Calculated properties

orthorhombic (Pca2_1) Hf<sub>0.5</sub>Zr<sub>0.5</sub>O<sub>2</sub>(001) ferroelectric capacitor with Ti-terminated TiN(111) electrodes at zero bias, 8 cation planes thick, ordered alloy, rock-salt TiN strained to fit the film, abrupt single-domain model, polarization counted from cubic fluorite, with Ta in place of the metal of the electrode's first plane at its top interface, polarized away from the top interface, at the interface that the polarization points away from; r2SCAN+rVV10 (remark: not checked against measurements; the film became distorted at an interface); interfacial O–Ta contact density (O in the film, Ta in the electrode) 22.7 per nm²; length of the shortest contact between oxygen in the film and tantalum in the electrode 2.09 angstrom; average O–Ta contact length (O in the film, Ta in the electrode) 2.19 angstrom; interfacial Zr–Ta contact density (Zr in the film, Ta in the electrode) 13.9 per nm²; length of the shortest contact between zirconium in the film and tantalum in the electrode 2.89 angstrom; average Zr–Ta contact length (Zr in the film, Ta in the electrode) 3.52 angstrom